Calculated properties

CuHgF5 (space group P-1) / LC-ωPBE / computed gap between filled and empty levels 7.195 eV / largest spin moment on one atom 1.224 μB
Sr5Cu2O8 (space group I4/mmm), neutral O vacancy, 45-atom cell / DFT (PBEsol) / computed gap between filled and empty levels 0.000 eV
Al7P4As3 (space group #1), neutral point defect P_i, simulation box of 28 atoms / DFT (PBEsol) / computed gap between filled and empty levels 0.000 eV
γ-CuMoO4, point defect N_O (site 6 of 12), site fraction 1/24 / GW (G₀W₀@r2SCAN) / computed gap between filled and empty levels 1.212 eV
Pb3Sn3Se2Te4 (space group C2/m), In substituting for Sn (site 2 of 2), 11.1% In / HSE06 hybrid DFT / computed gap between filled and empty levels 0.000 eV
Ag2Cd4Tl2S7Cl (space group #8), short dopant–dopant distance / HSE06 hybrid DFT / computed gap between filled and empty levels 0.869 eV
CoTeI, neutral point defect v_I in a sheet, simulation box of 36 atoms / r2SCAN meta-GGA / computed gap between filled and empty levels 0.000 eV
In7GaP5As3 (space group P3m1), neutral In vacancy (site 1 of 7), 48-atom cell / r2SCAN meta-GGA / computed gap between filled and empty levels 0.000 eV / computed widest gap near the Fermi level 0.204 eV